Simulation summary

| crystal | system | functional | remark | zinc-67 quadrupolar coupling C_Q [MHz] |
|---|---|---|---|---|
| a-In-Zn-O (cation ratio In:Zn = 1:1) | Zn atom (bonded to 4 O; 3.70 Å from the defect) at interstitial H (charge -1; as H on metal; nearest metals Zn at 1.6 Å, Zn at 1.7 Å, In at 3.3 Å, Zn at 3.5 Å and In at 3.6 Å) | HSE06 on r²SCAN geometries | such values missed their lab check; a learned potential made the glass; usually not the lowest form at this charge | -26.6 |